Crystal  Space group  Functional  Remark  Formation energy referenced to the C2/m phases of AsSeCl and AsTeCl [meV atom⁻¹]
As4TeSe3Cl4  P1  rVV10  doubtful: the cell and its end members may not have kept one structure  4.932